{"formula": "Na2Te (110) on an InP (110) substrate", "xc": "r2SCAN+rVV10", "W_sep [J m⁻²]": 0.493, "shortest distance across the interface [Å]": 2.80, "interface dipole barrier [eV]": -1.12}
{"formula": "YSi (010) on a CuAl2 (110) substrate", "xc": "r2SCAN+rVV10", "W_sep [J m⁻²]": 2.20, "shortest distance across the interface [Å]": 2.63, "contact potential across the interface [eV]": -1.99}
{"formula": "LaS (100) on an ErAs (100) substrate", "xc": "r2SCAN+rVV10", "W_sep [J m⁻²]": 1.79, "shortest distance across the interface [Å]": 2.89, "contact potential across the interface [eV]": -2.02}
{"formula": "film of InP (110) on CoAl2O4 (110)", "xc": "r2SCAN+rVV10 with HSE06 band edges", "band offset VBM(film) − VBM(substrate) [eV]": 1.61, "band offset CBM(film) − CBM(substrate) [eV]": -2.09}
{"formula": "Al (111)/MgTi2O5 (001) Schottky contact", "xc": "r2SCAN+rVV10 with HSE06 band edges", "remark": "this method failed a lab check: a barrier's change between two metals on one substrate", "Schottky barrier Φn [eV]": 0.550, "Schottky barrier Φp [eV]": 3.90}
{"formula": "NaSbO3/AgSb0.25Nb0.75O3 interface, (001) orientation, at the in-plane lattice constant of NdGaO3", "xc": "a dielectric-dependent hybrid + spin-orbit coupling", "band offset VBM(first layer) − VBM(second layer) [eV]": -1.53, "calculated Eg(first layer) [eV]": 3.60, "calculated Eg(second layer) [eV]": 2.56}
{"formula": "YPd3 (100) on a tetragonal BaTiO3 (100) substrate", "xc": "r2SCAN+rVV10", "remark": "this method failed a lab check: work of separation", "W_sep [J m⁻²]": 2.70}
{"formula": "V2AlC (0001)/GaF3 (0001) Schottky contact", "xc": "r2SCAN+rVV10 with HSE06 band edges", "remark": "this method failed a lab check: a barrier's change between two metals on one substrate", "Schottky barrier Φn [eV]": 1.21, "Schottky barrier Φp [eV]": 6.55}
{"formula": "Nb4AlC3 (0001) on an AlN (11-20) substrate, coincidence cell 3", "xc": "r2SCAN+rVV10", "shortest distance across the interface [Å]": 2.29, "interface dipole barrier [eV]": 1.12}
{"formula": "NdCd (110) on a Sb2Te3 (0001) substrate", "xc": "r2SCAN+rVV10", "shortest distance across the interface [Å]": 2.72, "interface dipole barrier [eV]": -0.783}
{"formula": "Hf7ZrO16", "sg": "P-42m", "case": "(101) surface", "xc": "DFT-r2SCAN", "surface energy γ [J m⁻²]": 1.4}
{"formula": "CaCd2P2 (10-11) on a ZrOS (100) substrate", "xc": "r2SCAN+rVV10", "W_sep [J m⁻²]": 1.27, "shortest distance across the interface [Å]": 2.30, "interface dipole barrier [eV]": 0.385}
{"formula": "As (01-12) contact to 1L-SnO", "xc": "r2SCAN+rVV10 with HSE06 band edges", "remark": "this method failed a lab check: a barrier's change between two contacts, against spectra", "Schottky barrier Φn [eV]": 2.06, "Schottky barrier Φp [eV]": 1.93}
{"formula": "CeO2 (110) on a La2TiO5 (001) substrate", "xc": "r2SCAN+rVV10", "W_sep [J m⁻²]": 2.37, "shortest distance across the interface [Å]": 1.94, "interface dipole barrier [eV]": 0.306}
{"formula": "P63/mmc TaS2(0001) on P213 PdGa(111)", "xc": "r2SCAN+rVV10", "W_sep [J m⁻²]": 1.39, "shortest distance across the interface [Å]": 2.51, "contact potential across the interface [eV]": 1.49}
{"formula": "film of ZnSe (100) on CuBS2 (110)", "xc": "r2SCAN+rVV10 with HSE06 band edges", "band offset VBM(film) − VBM(substrate) [eV]": 0.814, "band offset CBM(film) − CBM(substrate) [eV]": 0.420}
{"formula": "Fm-3m NaF(100) on P213 RuSi(110), fit 2", "xc": "r2SCAN+rVV10 with HSE06 band edges", "band offset VBM(film) − VBM(substrate) [eV]": -4.97, "band offset CBM(film) − CBM(substrate) [eV]": 3.17}
{"formula": "Pt (110)/CaWO4 (112) Schottky contact, coincidence cell 3", "xc": "r2SCAN+rVV10 with HSE06 band edges", "remark": "this method failed a lab check: a barrier's change between two metals on one substrate", "Schottky barrier Φn [eV]": 1.70, "Schottky barrier Φp [eV]": 3.88}
{"formula": "film of NaBr (100) on BaZrO3 (100)", "xc": "r2SCAN+rVV10 with HSE06 band edges", "band offset VBM(film) − VBM(substrate) [eV]": 0.904, "band offset CBM(film) − CBM(substrate) [eV]": 1.56}
{"formula": "film of MgF2 (100) on BeS (110)", "xc": "r2SCAN+rVV10 with HSE06 band edges", "band offset VBM(film) − VBM(substrate) [eV]": -5.40, "band offset CBM(film) − CBM(substrate) [eV]": 0.155}
{"formula": "Ti2ReCo", "sg": "No. 225", "xc": "DFT-r2SCAN", "average volume per atom [Å^3/atom]": 14}
{"formula": "Fm-3m NbC(100) on Fm-3m KCl(100)", "xc": "r2SCAN+rVV10", "shortest distance across the interface [Å]": 3.10, "interface dipole barrier [eV]": 1.45}
{"formula": "Fe (110) on a SiO2 (100) [P4_12_12] substrate", "xc": "r2SCAN+rVV10", "shortest distance across the interface [Å]": 2.02}
{"formula": "MgAs4 (101) on a tetragonal GeO2 (100) substrate", "xc": "r2SCAN+rVV10", "W_sep [J m⁻²]": 0.582, "shortest distance across the interface [Å]": 2.05, "interface dipole barrier [eV]": -0.865}